First-principles data

Task: estimate the r²SCAN+rVV10 result for Sr₃Zn₂As₂S₂ [C2/c, #15].
Answer: shear modulus 31 GPa and Young's modulus 78 GPa

Task: estimate the DFT (PBEsol) result for Ni₂Ir₃Zn₃ [P4/mmm, #123].
Answer: shear modulus 107 GPa and Young's modulus 276 GPa

Q: What does r2SCAN meta-GGA give for CeThO₄ [I4₁/amd, #141]?
A: The shear modulus is 83 GPa and the Young's modulus is 218 GPa.

Q: What does r²SCAN+rVV10 give for CuGa₃Se₅ [P1, #1]?
A: The shear modulus is 29 GPa and the Young's modulus is 72 GPa.

Task: estimate the r2SCAN meta-GGA result for La₄Nd₂O₉ [C2/m, #12].
Answer: shear modulus 44 GPa and Young's modulus 118 GPa

Q: What does r2SCAN meta-GGA give for Zr4C3O2 [R-3m]?
A: The shear modulus is 134 GPa and the Young's modulus is 334 GPa.

Q: What does r²SCAN+rVV10 give for BaLa₃Ga₄ [Pmm2, #25]?
A: The shear modulus is 18 GPa and the Young's modulus is 47 GPa.

Q: What does r²SCAN+rVV10 give for SnNbO₄ [Cmmm, #65]?
A: The shear modulus is 95 GPa and the Young's modulus is 250 GPa.

Task: estimate the r2SCAN meta-GGA result for CoPdPt₂ [R3m, #160].
Answer: shear modulus 85 GPa and Young's modulus 226 GPa

Task: estimate the r2SCAN meta-GGA result for Y₅Ge₄ [Cmce, #64].
Answer: shear modulus 30 GPa and Young's modulus 80 GPa

Q: What does r2SCAN meta-GGA give for NaBa3SrSiS4 [I-4]?
A: The shear modulus is 22 GPa and the Young's modulus is 55 GPa.

Task: estimate the r2SCAN meta-GGA result for Nb₂PSe₂ [R3̄m, #166].
Answer: shear modulus 23 GPa and Young's modulus 58 GPa

Task: estimate the r²SCAN+rVV10 result for Sn2Nb2O7 [P1].
Answer: shear modulus 39 GPa and Young's modulus 98 GPa

Task: estimate the r2SCAN meta-GGA result for Na2CaAu3As3 [R-3c].
Answer: shear modulus 21 GPa and Young's modulus 54 GPa

Q: What does r²SCAN+rVV10 give for RbThSnP3 [Cmcm]?
A: The shear modulus is 14 GPa and the Young's modulus is 36 GPa.

Q: What does r²SCAN+D4 give for Li₃Zr₂Ir₄Te₁₂ [P2/m, #10]?
A: The shear modulus is 19 GPa and the Young's modulus is 49 GPa.

Q: What does r2SCAN meta-GGA give for Ac₂TiO₅ [Pna2₁, #33]?
A: The shear modulus is 48 GPa and the Young's modulus is 123 GPa.

Q: What does r²SCAN+U give for Mn3(PO4)2 [P21/c]?
A: The shear modulus is 36 GPa and the Young's modulus is 96 GPa.

Task: estimate the r2SCAN meta-GGA result for LiTaWO₆ [R3, #146].
Answer: shear modulus 63 GPa and Young's modulus 157 GPa

Task: estimate the r2SCAN meta-GGA result for KHfO₃ [Pm3̄m, #221].
Answer: shear modulus 71 GPa and Young's modulus 183 GPa

Task: estimate the r2SCAN meta-GGA result for Sn5As6 [P-3m1].
Answer: shear modulus 17 GPa and Young's modulus 44 GPa

Q: What does r2SCAN meta-GGA give for NaAuIn₃Pb [Cmcm, #63]?
A: The shear modulus is 14 GPa and the Young's modulus is 38 GPa.

Task: estimate the r²SCAN+rVV10 result for ordered TlBr₀.₂₅Cl₀.₇₅ [Im3̄m, #229].
Answer: shear modulus 13 GPa and Young's modulus 34 GPa

Task: estimate the r2SCAN meta-GGA result for PbHfO₄ [P2/c, #13].
Answer: shear modulus 67 GPa and Young's modulus 176 GPa

Q: What does r2SCAN meta-GGA give for Li2ThTe3 [Fddd]?
A: The shear modulus is 14 GPa and the Young's modulus is 35 GPa.

Task: estimate the r2SCAN meta-GGA result for W2Mo2C3 [P63/mmc].
Answer: shear modulus 158 GPa and Young's modulus 410 GPa

Q: What does DFT (PBEsol) give for ScHSe [P6̄m2, #187]?
A: The shear modulus is 82 GPa and the Young's modulus is 194 GPa.

Q: What does r²SCAN+U give for Co₁₆SbO₃(TeO₃)₇F₁₆ [Pm, #6]?
A: The shear modulus is 43 GPa and the Young's modulus is 110 GPa.

Task: estimate the r2SCAN meta-GGA result for Y₂FeB₆ [Pbam, #55].
Answer: shear modulus 181 GPa and Young's modulus 415 GPa

Q: What does r2SCAN meta-GGA give for Ni₂Al₂Ge [P3m1, #156]?
A: The shear modulus is 92 GPa and the Young's modulus is 228 GPa.

Q: What does r²SCAN+U+rVV10 give for CuSi₂O₅ [Pnma, #62]?
A: The shear modulus is 43 GPa and the Young's modulus is 107 GPa.

Task: estimate the r²SCAN+U result for manganese sulfate [Cmcm, #63].
Answer: shear modulus 37 GPa and Young's modulus 94 GPa